First-principles data

AlIn2MgLa (I-4m2) | r2SCAN | formation energy: -0.41 eV/atom